Simulation summary

Q: What does HSE06 hybrid DFT give for a Pt(Mg) center in MgO (charge -1, spin 1/2, about D4h symmetry, nucleus: Mg with 6 O at 1.89 to 2.14 Å, 4.34 Å from the atom with the most spin, mean of 2 alike) (remark: the isotropic part lacks core polarization)?
A: The isotropic part of the ²⁵Mg hyperfine tensor is 1.04 MHz and the ²⁵Mg axial hyperfine parameter b (A∥ = a + 2b) is 0.01 MHz.

Q: What does DD-PBE0 on HSE06 geometries give for a Hf(Al)-Mg(Al) pair in AlN (charge -1, spin 1/2, about Cs symmetry, nucleus: Mg with 4 N at 2.01 to 2.07 Å, part of the defect, 3.11 Å from the atom with the most spin) (remark: the isotropic part lacks core polarization)?
A: The isotropic part of the ²⁵Mg hyperfine tensor is 0.01 MHz and the ²⁵Mg axial hyperfine parameter b (A∥ = a + 2b) is -0.05 MHz.

Task: estimate the HSE06 hybrid DFT result for a Mg(Si)-Ti(Si) pair in 4H-SiC (4H polytype, charge -1, spin 1/2, on the quasi-cubic site of Si and the quasi-cubic site of Si, about C1 symmetry, nucleus: Mg with 4 C at 2.07 to 2.18 Å, part of the defect, 2.18 Å from the atom with the most spin) (remark: the isotropic part lacks core polarization).
Answer: isotropic part of the ²⁵Mg hyperfine tensor 4.80 MHz and ²⁵Mg axial hyperfine parameter b (A∥ = a + 2b) -3.31 MHz